monoclinic Cu$_4$AuIn (C2/m, no. 12) by r2SCAN-L (remark: doubtful: it includes the strain energy of another functional's geometry) => energy of formation 0.0 eV/atom
monoclinic BaH$_4$O$_2$Br$_2$ (C2/m, no. 12) by DD-RSH-CAM => calculated band gap 8.4 eV
trigonal CoAg$_3$Au$_3$In$_5$ (P3m1, no. 156) by HSEsol (remark: doubtful: the run may have ended in a false, metastable or unconverged electronic or spin state) => net moment 0.2 μB/atom
TlCoCrO6 (P312) by SevenNet-0 (machine-learned potential) => bulk modulus 100 GPa
Cd4 S1 Se1 Te2 (Aem2, #39) by DD-RSH-CAM => calculated smallest direct gap 1.575 eV
LiLa2NbO6 (P21/c) by DFT-PBEsol (remark: without LO-TO splitting) => top optical phonon 706 cm-1
Sc5RhZn4 (P4/mmm) by DFT-r2SCAN => energy of formation -0.5 eV/atom
rhombohedral CaInBr$_3$ (R3m, no. 160) by DFT-r2SCAN => shear modulus (Hill average) 8.79 GPa, Young's modulus (Hill average) 22.73 GPa, elastic constant C11 31.10 GPa, elastic constant C12 12.46 GPa, elastic constant C13 13.55 GPa
NbWCr2 (Fm-3m) by DFT-PBEsol => lowest optical phonon at the zone centre (negative if imaginary) 205.6 cm⁻¹
tetragonal Y$_2$MnNi$_4$Sb$_3$ (P$\bar{4}$m2, no. 115) by DFT-HSE06 => net moment 0.5 μB/atom
PdCu2Si (Amm2) by PET-OMat-S (machine-learned potential) => shear modulus (Hill average) 47.69 GPa, Young's modulus (Hill average) 128.9 GPa, energy relative to the I4/mmm structure 11.88 meV/atom, Poisson's ratio (Hill average) 0.351, longitudinal speed of sound in a polycrystal 4.998 km/s, transverse speed of sound in a polycrystal 2.393 km/s
orthorhombic Y$_4$As$_3$Bi (Cmmm, no. 65) by DFT-PBEsol => energy of formation -1.4 eV/atom
orthorhombic MgNi$_2$O$_3$ (Cmmm, no. 65) by DFT-PBEsol => energy of formation -1.2 eV/atom
orthorhombic ScCoC$_2$ (Amm2, no. 38) by DFT-r2SCAN => elastic Debye temperature 683.8 K
orthorhombic Hf$_2$SnO (Fdd2, no. 43) by DFT-r2SCAN => density of states within about 0.2 eV of the Fermi level 0.236 states/eV per atom
orthorhombic Hf$_3$Pt$_5$ (Pbam, no. 55) by PET-OMAD-S (machine-learned potential) => energy of formation -1.0 eV/atom
tetragonal Pt$_5$CuAl$_4$ (P4/mmm, no. 123) by DFT-PBEsol => volume 14 Å³/atom
tetragonal V$_2$Co$_4$PtGeSi$_4$ (I4mm, no. 107) by DFT-r2SCAN (remark: doubtful: it includes the strain energy of another functional's geometry) => energy of formation -0.4 eV/atom
monoclinic C$_3$H$_5$N$_5$ (P2$_1$/c, no. 14), at a pressure of 4 GPa by DD-RSH-CAM => calculated smallest direct gap 6.551 eV
trigonal Hf$_2$ZrS$_4$Te$_2$ (P3m1, no. 156) by vdW-DF3-opt1 => volume 24 Å³/atom
rhombohedral Co$_2$In$_3$Ni$_2$ (R3m, no. 160) by SevenNet-l3i5 (machine-learned potential) (remark: without LO-TO splitting) => top optical phonon 277 cm-1
trigonal Co$_7$Ni$_2$Cu (P3m1, no. 156), uniaxial strain ε = -2.4% along [0001] by DFT-r2SCAN => lattice constant a 2.486 Å, lattice constant c 19.80 Å, density 9.295 g/cm³, mean distance to the nearest neighbour 2.421 Å, shortest distance from Ni to its first shell of neighbours 2.437 Å, longest distance from Ni to its first shell of neighbours 2.486 Å
rhombohedral NiPtF$_6$ (R$\bar{3}$, no. 148) by DFT-PBEsol (remark: doubtful) => mean electron mass 4.69 m_e
tetragonal MgTaRu$_2$ (P4/mmm, no. 123) by DFT-PBEsol => energy of formation -0.3 eV/atom